First-principles data

According to r²SCAN on a learned potential's paths, Ti migration by the interstitial mechanism in α-Ti (P63/mmc) (path: the easiest) has a migration barrier of 0.34 eV.
According to CCSD(T) embedded in RPA+, interstitial beryllium diffusion in boron nitride (BN) (zinc-blende, q = +2) (remark: this method missed its lab check) has a migration barrier (in all three dimensions) of 1.99 eV.
At the CCSD(T) embedded in RPA+ level, interstitial oxygen diffusion in SiGe (ordered zinc-blende, q = 0) (remark: The final single points moved r2SCAN's barrier by -0.16 eV, so it depends on the k-points, or on which electronic state a run finds; HSE06's own value at that k-point differs by 0.45 eV from that with the cell's usual sampling, so the defect's levels disperse or its state differs; The program warned of gap_may_close; The region's orbitals weren't clearly set apart from the rest in both structures, so the two regions may not be alike; The program warned of embedding_orbital_count_uncertain and gap_may_close) shows a migration barrier (in all three dimensions) of 2.15 eV.
At the DFT-HSE06 level, Ar migration by the interstitial mechanism in SiC (P63mc) (4H, charge 0) (remark: At the highest saddle the closed shell isn't the lowest electronic state) shows a migration barrier (within the (0 0 1) plane) of 2.13 eV.
According to r²SCAN on a learned potential's paths, migration of the silicon vacancy in C54 titanium disilicide (Fddd) (path: the easiest) has a migration barrier of 0.40 eV.
According to RPA+ on HSE06's orbitals, interstitial magnesium diffusion in cadmium(II) telluride (CdTe) (zinc-blende, q = +2) (remark: this method missed its lab check) has a migration barrier (in all three dimensions) of 0.63 eV.
At the DFT-r2SCAN level, interstitial nitrogen diffusion in hexagonal tungsten(IV) sulfide (WS2) (P63/mmc) (bulk 2H, q = -1) shows a migration barrier (within the (0 0 1) plane) of 2.62 eV and a upper bound on the migration barrier (in all three dimensions) of 3.37 eV.
At the RPA+ on r²SCAN's orbitals level, interstitial fluorine diffusion in zinc telluride (ZnTe) (zinc-blende, q = -1) (remark: this method missed its lab check) shows a migration barrier (in all three dimensions) of 0.96 eV.
According to r²SCAN+rVV10 on a learned potential's paths, Bi migration by the vacancy mechanism in rhombohedral Bi (R-3m) (path: the easiest) has a migration barrier of 0.10 eV.
According to r²SCAN on a learned potential's paths, migration of the zinc vacancy in cubic CdZn7Se8 (F-43m) (ion charge: 2, path: the easiest) has a migration barrier of 1.22 eV.
According to r²SCAN on a learned potential's paths, migration of the oxygen vacancy in orthorhombic hafnium zirconate (HfZrO4) (Cmmm) (ion charge: -2, path: the easiest) has a migration barrier of 1.14 eV.
According to RPA+ on r²SCAN's orbitals, vacancy-assisted diffusion of substitutional magnesium on lanthanum sites in lanthanum sesquioxide (La2O3) (hexagonal, q = -4) (remark: The guest and the vacancy have formal charges of one sign, so they may repel, and be kept together only by the definition; this method missed its lab check) has a migration barrier (within the (0 0 1) plane) of 1.53 eV.